Calculated properties

Formula, Space group, Theory, Excess enthalpy over a mechanical mixture of R3m BeHg3S2Te2 and R3m MgHg3S2Te2 [meV per atom]
ordered Mg0.5Hg4.5BeS3Te3, Cm, DFT-PBEsol, -6.992
Mg2BeHg9S6Te6, Cm, DFT-HSE06, -4.962